DFT results

AgAuCl6 (No. 148) by DD-PBE0 (remark: doubtful: the step to a band edge, which was taken from another method's bands, may not hold here) → computed energy band gap 1.31 eV
Rb3Cr3SeS5 (Cm) by HSE06 → computed energy band gap 2.33 eV
HfO3Zn (No. 148) by HSE06 → computed energy band gap 5.73 eV
La3CuGe3 (Imm2), -2% biaxial strain in the (001) plane by HISS → computed energy band gap 0.00 eV
SSnTe (No. 186) by HSE06+D3(BJ) → computed energy band gap 0.00 eV
Al5W (No. 167) by r²SCAN → computed energy band gap 0.00 eV
tetragonal scheelite BiO4V, -3% biaxial strain in the (110) plane by mBEEF → computed energy band gap 2.19 eV
GaSe2Y3 (No. 71), -1% biaxial strain in the (001) plane by HSE06 → computed energy band gap 0.00 eV
F6O2PSb (No. 2) by rVV10 → computed energy band gap 4.07 eV
Gd2O7Si2 (No. 12), at 20 GPa by HSE06 → computed energy band gap 6.11 eV
Ca2MgO3 (No. 164) by HSE06 → computed energy band gap 5.74 eV
Fr2Cs3RbH6 (Cm) by PBEsol → computed energy band gap 1.94 eV